| Compound | Space group | Theory | Theoretical energy band gap [eV] |
|---|---|---|---|
| K4GaBr5 | I4 | DFT-PBEsol | 3.3 |